crystal & system & theory & remark & result \\
\hline
CHNH$_{2}$* → CHNH* + H* on Al/Ni-terminated NiAl(110) & - & rev-vdW-DF2 & this method missed its lab check & activation barrier from the adsorbed reactant 1.01 eV \\
surface reaction Al(N(CH$_{3}$)$_{2}$)3(ads) + RhF$_{6}$(ads) → Al(N(CH$_{3}$)$_{2}$)3F(ads) + RhF$_{5}$(ads) on Al/Rh-terminated RhAl(110) & - & harmonic transition-state theory on rev-vdW-DF2 & this method missed its lab check on barriers; the path may rise further; only an estimate, as no saddle converged; further bonds break past the saddle & log10 of the backward rate constant in s⁻¹ (300 °C, per site at unit coverages) -18.6 \\
Ni(acac)2 adsorbed on Si-terminated NiSi2(111) & acac: acetylacetonate & rev-vdW-DF2 & - & longest C-O bond length within the adsorbate 1.34 Å \\
the reaction Mo(H2O)(NH2)* → Mo(NH2)* + H2O* on Mo/N-terminated β-Mo2N(001) & - & harmonic transition-state theory on optB88-vdW//rev-vdW-DF2 & the same calculation in rev-vdW-DF2 missed its lab check on barriers; the saddle is mainly another motion than the bond's breaking & log10 of the forward rate constant in s⁻¹ (200 °C) 5.6; log10 of the forward rate constant in s⁻¹ (300 °C) 7.0; log10 of the forward rate constant in s⁻¹ (400 °C) 7.9; log10 of the backward rate constant in s⁻¹ (300 °C, per site at unit coverages) 9.0 \\
single Al atom on suspended single-layer GaS with one V_S in the top face & - & r2SCAN+rVV10 & not checked against measurements; a lower state that displaces an atom of the sheet isn't counted & barrier to pass through the sheet from its deepest site 2.08 eV \\
hydrogen-passivated silicon (001) 2×1 surface with one Sb neighbour in the top layer, at the nearest equivalent site not bonded to the reaction site & reaction H* + H* → H2(g) (recombinative desorption) at neighbouring atoms of two dimers in one row (Si-H and Si-H), no H on Sb, 2.36 nm² surface cell & ωB97M-V//r2SCAN+rVV10 & not checked against measurements & reaction energy (to the separated products) 2.72 eV; reaction energy (to the adsorbed products, before desorption) 2.67 eV; desorption energy of the gaseous product 0.05 eV \\
gaseous MoCp2F⁻ & singlet, anion of: bis(cyclopentadienyl)fluoromolybdenum & ωB97X-D3(BJ) & - & shortest Mo-C distance (center to ligand) 2.209 Å; longest Mo-C distance (center to ligand) 2.309 Å; Mo-F distance 2.065 Å; Cp-Mo-Cp angle 147 degrees; Cp-Mo-F angle 106 degrees \\
one Co atom on free-standing single-layer h-BN with an SW (55-77) defect & adsorbed state for incidence from below & r2SCAN+rVV10 & this method missed its lab check; the atom heals the defect & height above the sheet's mid-plane -1.81 Å \\